At the LDA on r2SCAN+rVV10 geometries level, an isolated slab with 2 metal-atom layers built from bulk ferroelectric Pca21 Hf0.5Zr0.5O2 in the (111) orientation (polar axis c, Hf and Zr in alternate planes, 1×2 cell, with 1 × (O²⁻ added on the positive face and O²⁻ taken off on the negative face) per 91 Å² cell) (remark: not checked against measurements; it may have no barrier to the lower form; only metastable) shows a γ_surf (mean of both faces) of 1.69 J m-2, a relative energy ΔE referenced to monoclinic P21/c bulk of 1237.9 meV per cation, a ΔE per added surface charge pair vs. the bare slab (ΔE < 0 is favorable) of 2.407 eV and a vacuum level on the side the polarization points toward minus that on the opposite side of 0.37 eV. At the r2SCAN on r2SCAN+rVV10 geometries level, a substrate-free ultrathin HfO2 film (polar orthorhombic Pmn21 parent phase, (010) orientation, 5 cation layers) (indexed on a 3.4 × 5.1 × 3.8 Å cell, bare) (remark: not checked against measurements) shows a γ_surf (mean of both faces) of 1.60 J m-2, a relative energy ΔE referenced to monoclinic P21/c bulk of 639.1 meV per cation, an energy of the parent bulk crystal relative to the bulk monoclinic (P21/c) phase of 125.0 meV per cation and an absolute electrostatic potential energy difference between the vacuum regions on either side of the slab of 0.67 eV. According to one-shot HSE06 on r2SCAN+rVV10 orbitals and geometries, a substrate-free ZrO2 film 8 cation layers thick, cut parallel to the (001) plane of the monoclinic P21/c crystal (bare) (remark: not checked against measurements) has a γ_surf (mean of both faces) of 1.48 J m-2 and a relative energy ΔE referenced to monoclinic P21/c bulk of 309.9 meV per cation.